DFT results

Within harmonic transition-state theory on RPBE//rev-vdW-DF2, the fragmentation of surface-bound Mo(NH)(OH)Cl into surface-bound Mo(OH)Cl and NH on the (001) face of beta-Mo2N terminated by molybdenum and nitrogen (remark: a much lower path may exist) is found to have a log10 of the forward rate constant in s⁻¹ at 200 °C of -1.3, a log10 of the forward rate constant in s⁻¹ at 300 °C of 1.1, a log10 of the forward rate constant in s⁻¹ at 400 °C of 2.8 and a log10 k_b (s⁻¹ per site, unit coverages) at 300 °C of 2.4.

Within harmonic transition-state theory on rev-vdW-DF2, the dissociation step *Ni(CO)4 → *Ni(CO)3 + *CO on the (110) facet of NiAl terminated by both Al and Ni (remark: this method missed its lab check on barriers) is found to have a log10 of the forward rate constant in s⁻¹ at 200 °C of 10.5, a log10 of the forward rate constant in s⁻¹ at 300 °C of 10.8, a log10 of the forward rate constant in s⁻¹ at 400 °C of 11.1, a log10 k_b (s⁻¹ per site, unit coverages) at 300 °C of -2.8 and a log10 of the reaction probability per gas-surface collision at 300 °C of -1.7.

Within harmonic transition-state theory on RPBE//rev-vdW-DF2, the CHCHCHCHCCC + O → CCHCHCHCCC + OH reaction with all species adsorbed on Mo(110) is found to have a log10(k_f/s⁻¹) at 200 °C, per site at unit coverages of -1.2, a log10(k_f/s⁻¹) at 300 °C, per site at unit coverages of 1.3, a log10(k_f/s⁻¹) at 400 °C, per site at unit coverages of 3.0 and a log10 k_b (s⁻¹ per site, unit coverages) at 300 °C of 6.9.

Within harmonic transition-state theory on optB88-vdW//rev-vdW-DF2, dissociation of adsorbed CH3CH2CHC into CH3CHCHC* and H* on Al-terminated Al3Ti(110) (remark: the same calculation in rev-vdW-DF2 missed its lab check on barriers) is found to have a log10 of the forward rate constant in s⁻¹ at 200 °C of 2.2, a log10 of the forward rate constant in s⁻¹ at 300 °C of 4.2, a log10 of the forward rate constant in s⁻¹ at 400 °C of 5.6 and a log10 k_b (s⁻¹ per site, unit coverages) at 300 °C of 5.9.